DFT results

Compound & Space group & Theory & 400–700 nm absorption cross section per volume of a sphere in water in the small-particle limit [μm²/μm³] & 700–1350 nm absorption cross section per volume of a sphere in water in the small-particle limit [μm²/μm³] \\
\hline
AlCu6Mg5 & #71 & DFT (r2SCAN) & 11 & 3.8 \\
SnPdLaGe & #63 & DFT (r2SCAN) & 16 & 7.1 \\
Mn5As & Cmmm & DFT (r2SCAN) & 14 & 5.5 \\
Pb2TcTh6 & #189 & DFT (r2SCAN) & 14 & 3.4 \\
ordered NbW1.5Mo0.5 & #74 & DFT (r2SCAN) & 11 & 4.1 \\
Sc2MoInC & P4/mmm & DFT (r2SCAN) & 14 & 4.5 \\
Al3Cu6PdLa2 & #10 & DFT (r2SCAN) & 22 & 4.8 \\
LaCo2Al10 & Cmcm & DFT (r2SCAN) & 9.6 & 3.3 \\
BiPdSb & #198 & DFT (r2SCAN) & 11 & 3.1 \\
MgCa2 & #63 & DFT (r2SCAN) & 47 & 6.3 \\
Pd8LaSr3 & #160 & DFT (r2SCAN) & 17 & 4.7 \\
Sn4Ir2Ni & #166 & DFT (r2SCAN) & 15 & 6.2 \\
La2Au5Zn5 & Pmmm & DFT (r2SCAN) & 28 & 4.6 \\
Cu5Rh & #12 & DFT (r2SCAN) & 16 & 3.9 \\
In5Ge & #65 & DFT (r2SCAN) & 4.7 & 1.2 \\
Ba2Pd5Ag5 & Pmmm & DFT (r2SCAN) & 19 & 4.6 \\